tetragonal NbRuPtCu (P4mm, no. 99) (at the lattice parameters of NbRuPtAl) was studied in DFT (PBEsol), where its resistivity times mean free path, ρλ (in the basal plane) equals 6.331 10⁻¹⁶ Ω m² and its resistivity times mean free path, ρλ (along c) equals 12.99 10⁻¹⁶ Ω m².
MoP (P-6m2) (at 4 GPa) was studied in DFT (PBEsol), where its resistivity times mean free path, ρλ (in the basal plane) equals 12.35 10⁻¹⁶ Ω m² and its resistivity times mean free path, ρλ (along c) equals 8.901 10⁻¹⁶ Ω m².
delta-AuSn (P63/mmc, no. 194) (at p = 4 GPa) was studied in DFT (PBEsol), where its resistivity times mean free path, ρλ (in the basal plane) equals 10.11 10⁻¹⁶ Ω m² and its resistivity times mean free path, ρλ (along c) equals 11.96 10⁻¹⁶ Ω m².
trigonal Hf2ZrCN2 (P-3m1, no. 164) was studied in DFT (PBEsol), where its resistivity times mean free path, ρλ (in the basal plane) equals 8.432 10⁻¹⁶ Ω m², its resistivity times mean free path, ρλ (along c) equals 9.464 10⁻¹⁶ Ω m², its Poisson's ratio (Hill average) equals 0.224, its longitudinal speed of sound in a polycrystal equals 6.670 km/s, its transverse speed of sound in a polycrystal equals 3.976 km/s and its elastic Debye temperature equals 575.1 K.
rhombohedral AlVC2 (R-3m, no. 166) (at the lattice parameters of AlNbC2) was studied in r2SCAN meta-GGA, where its resistivity times mean free path, ρλ (in the basal plane) equals 16.37 10⁻¹⁶ Ω m² and its resistivity times mean free path, ρλ (along c) equals 17.10 10⁻¹⁶ Ω m².
Within DFT (PBEsol), hexagonal VNbC2 (P-6m2, no. 187) is found to have a resistivity times mean free path, ρλ (in the basal plane) of 10.59 10⁻¹⁶ Ω m² and a resistivity times mean free path, ρλ (along c) of 5.686 10⁻¹⁶ Ω m².
δ-TiH2 ((001)-plane biaxial strain: -4.5%) was studied in r2SCAN meta-GGA, where its resistivity times mean free path, ρλ (in the basal plane) equals 16.95 10⁻¹⁶ Ω m², its resistivity times mean free path, ρλ (along c) equals 22.23 10⁻¹⁶ Ω m² and its mean in-plane stress, positive in tension equals -4.389 GPa.
γ-TiAl (at p = 8 GPa) was studied in DFT (PBE), where its resistivity times mean free path, ρλ (in the basal plane) equals 7.649 10⁻¹⁶ Ω m² and its resistivity times mean free path, ρλ (along c) equals 9.844 10⁻¹⁶ Ω m².
CsCl-type AuZn (+1% [111] uniaxial strain) was studied in r2SCAN meta-GGA, where its resistivity times mean free path, ρλ (in the basal plane) equals 8.190 10⁻¹⁶ Ω m² and its resistivity times mean free path, ρλ (along c) equals 8.039 10⁻¹⁶ Ω m².
Within DFT (PBEsol), hcp Ag (P63/mmc) is found to have a resistivity times mean free path, ρλ (in the basal plane) of 7.962 10⁻¹⁶ Ω m² and a resistivity times mean free path, ρλ (along c) of 8.733 10⁻¹⁶ Ω m².
rhombohedral SiTaC2 (R-3m, no. 166) was studied in r2SCAN meta-GGA, where its resistivity times mean free path, ρλ (in the basal plane) equals 11.85 10⁻¹⁶ Ω m² and its resistivity times mean free path, ρλ (along c) equals 9.128 10⁻¹⁶ Ω m².
Within r2SCAN meta-GGA, tetragonal NbRuRhGa (P4mm, no. 99) is found to have a resistivity times mean free path, ρλ (in the basal plane) of 10.35 10⁻¹⁶ Ω m² and a resistivity times mean free path, ρλ (along c) of 12.80 10⁻¹⁶ Ω m².
trigonal PdCuSnSb (P3m1, no. 156) (at the lattice parameters of PdAuSnSb) was studied in r2SCAN meta-GGA, where its resistivity times mean free path, ρλ (in the basal plane) equals 9.966 10⁻¹⁶ Ω m² and its resistivity times mean free path, ρλ (along c) equals 15.01 10⁻¹⁶ Ω m².
rock-salt TiN (Fm-3m) (+2% uniaxial strain along [111]) was studied in r2SCAN meta-GGA, where its resistivity times mean free path, ρλ (in the basal plane) equals 5.912 10⁻¹⁶ Ω m², its resistivity times mean free path, ρλ (along c) equals 6.335 10⁻¹⁶ Ω m², its energy relative to the unstrained cell equals 5.133 meV/atom and its uniaxial stress, positive in tension equals 8.948 GPa.
Within r2SCAN meta-GGA, TiTaC (P3m1) (on the lattice of TiWC) is found to have a resistivity times mean free path, ρλ (in the basal plane) of 8.041 10⁻¹⁶ Ω m² and a resistivity times mean free path, ρλ (along c) of 8.604 10⁻¹⁶ Ω m².
Within DFT (PBEsol), Mo (Im-3m) (+1.6% biaxial strain in the (001) plane, other dimensions held) is found to have a resistivity times mean free path, ρλ (in the basal plane) of 6.213 10⁻¹⁶ Ω m², a resistivity times mean free path, ρλ (along c) of 6.010 10⁻¹⁶ Ω m², an energy relative to the unstrained cell of 16.10 meV/atom and a mean in-plane stress, positive in tension of 9.935 GPa.